An O atom (bonded to 2 Si at 1.63 to 1.67 Å with an angle of 127°; 3.2 Å from the defect's centre; 0.9 Å into the amorphous SiO2 from the interface) at a Si dangling bond (backed by two Si and one Ge) (charge 0; spin moment 1 μB; 0.9 Å into the Si0.75Ge0.25 from the interface) in a stack of SiO2/Si0.75Ge0.25(110) strained to Si was studied in PBEsol ΔSCF on HSE06 geometries (remark: atoms' shifts narrowly missed their lab check; one small model of the interface), where its initial-state part of the O 1s shift (relative to the same atom without the defect) equals -0.01 eV and its final-state (screening) part of the O 1s shift (relative to the same atom without the defect) equals -0.02 eV. Within r2SCAN ΔSCF on r2SCAN+rVV10 geometries, an O atom (in O2; bonded to O, and to As and Ga of the surface) of reacted O3 (split into O2 (on As and Ga) and O (on Ga)) on GaAs(110) (clean surface) (at a coverage of 0.74/nm²) (remark: not checked against measurements; other products may be lower) is found to have an initial-state part of the O 1s shift (relative to O bonded to 2 O in gaseous O3) of -5.18 eV. An O atom (in C5H7O; bonded to C, and to Si of the surface) of reacted acetylacetone (enol) (split into C5H7O (on Si) and OH (on Si)) on pristine p(2×2)-reconstructed Si(100) with buckled dimers (at a coverage of 0.85/nm²) was studied in r2SCAN ΔSCF on r2SCAN+rVV10 geometries (remark: not checked against measurements; other products may be lower), where its initial-state part of the O 1s shift (relative to O bonded to C in gaseous Hacac) equals 2.96 eV. An O atom (in CH3O3S; bonded to S, and to La of the surface; accepting an H bond from O) of the adsorbed product of the step OH* + MeSO3H → O3SMe* + H2O on hydroxyl-covered hexagonal La2O3(0001) bearing 10.0 OH groups per square nanometer (at a coverage of 0.83/nm²) was studied in r2SCAN ΔSCF on r2SCAN+rVV10 geometries (remark: not checked against measurements; one of several forms of this termination; the surface is metastable, as it has a lower form; the product may have lower forms), where its initial-state part of the O 1s shift (relative to O bonded to S in gaseous MeSO3H) equals -0.74 eV.